[LDA] Au₃RuF₇ in Imm2 (remark: doubtful: it includes the strain energy of another functional's geometry): enthalpy of formation = -1.06 eV per atom
[vdW-DF-cx] BaRuN₃ in Cmcm: enthalpy of formation = -0.62 eV per atom
[RPA@r²SCAN] SnSbAs₂ in R3m (remark: doubtful: it includes the strain energy of another functional's geometry): enthalpy of formation = 0.10 eV per atom
[N12] Pb₂SnSeTe₂ in Immm (remark: doubtful: it includes the strain energy of another functional's geometry): enthalpy of formation = -0.33 eV per atom
[PBEsol] Cs2RuF6 in Fm-3m: enthalpy of formation = -2.36 eV per atom
[AM05] Ca₂GeSe₄ in Cmmm (remark: doubtful: it includes the strain energy of another functional's geometry): enthalpy of formation = -1.12 eV per atom
[r2SCAN] Na₂AgAuS₂ in P6̄m2: enthalpy of formation = -0.67 eV per atom
[PBEsol] Ti6RuTeSe in P-62c: enthalpy of formation = -0.57 eV per atom